DFT results

| crystal | space group | method | result |
|---|---|---|---|
| hexagonal Y5In3Al | P63/mcm, #193 | DFT (r2SCAN) | net magnetic moment μ 0.1 μ_B/atom |
| Mg3InGa4 | Pmma | DFT (r2SCAN) | mean Mg Bader volume 7.0 Å3; mean In Bader volume 24.9 Å3; mean Ga Bader volume 27.4 Å3 |
| tetragonal BaNiAl6 | P4/mmm, #123 | DFT (r2SCAN) | bare intraband plasma frequency ħω_p 4.56 eV; lowest bare plasma energy over all polarisations 3.35 eV; lowest plasmon energy ħω_pl 12.74 eV; αs (opaque sample) 42 %; visible transmittance T_vis at a film thickness of 10 nm 21 %; hyperbolic spectral bandwidth Δ(ħω) 0.00 eV |
| monoclinic thorium triselenide (ThSe3) | P21/m, #11 | r²SCAN+rVV10 | computed derivative of the smallest direct gap with respect to ln V 4.91 eV; B 28.6 GPa |
| monoclinic YCuSnSe3 | P21/m, #11 | hybrid DFT (HSE06) | computed VBM–CBM gap 1.9 eV |
| monoclinic RbLiAcCl5 | C2/c, #15 | r²SCAN+rVV10 | formation energy relative to the convex hull 130 meV/atom; cohesive energy Ec 4.09 eV per atom; density ρ 3.14 g/cm3; energy of formation including the spin-orbit interaction -2.482 eV per atom |
| cubic YbFe4Sb12 | Im-3, #204 | DFT (r2SCAN) | maximum antimony nuclear quadrupole resonance (NQR) frequency 67.8 MHz |
| orthorhombic Sr3Pd2Au | Cmmm, #65 | DFT (r2SCAN) | Fermi-level DOS projected onto Sr 4d orbitals (per eV per Sr atom) 0.43; Fermi-level DOS projected onto Pd 4d orbitals (per eV per Pd atom) 0.060; Fermi-level DOS projected onto Au 5d orbitals (per eV per Au atom) 0.028 |